formula	space group	method	real permittivity ε′ at 633 nm	imaginary part of the relative permittivity at 633 nm
Al1 Ca2 La1 O1	P4/mmm	r²SCAN	3.3	16
In2 La1 Pd1 Pt1	P4/nmm	r²SCAN	-5.2	13
Sc4Cu3Au	Pmmm	r²SCAN	-3.1	6.8
Bi1 O6 Pd3	Cmmm	r²SCAN	7.7	10
Zr4InC2As	P-6m2	r²SCAN	4.9	18
Ge3 W1 Y1	P6$_3$/mmc	r²SCAN	13	17
Fe2 Ga1 Pt1	P4/mmm	r²SCAN	-5.4	20
Hf1 Rh5 Ti2	Pbam	r²SCAN	6.9	31
Pd8 Sb2 Te1	C2/m	r²SCAN	-3.5	14
Sc6SnAs2Se3	C2/m	r²SCAN	4.6	11
Mg1 Zn6 Zr5	Immm	r²SCAN	1.9	24
PuNi3-type GdFe$_3$	R$\bar{3}$m	r²SCAN	-0.82	23
Cu1 La1 Mg1	C2/m	r²SCAN	-5.6	16
Pd3Se2	Cmcm	r²SCAN	-10	12
La1 Ni8 Sc3	P3m1	r²SCAN	-4.0	25
L21 ScNi$_2$Al	-	r²SCAN	1.1	9.7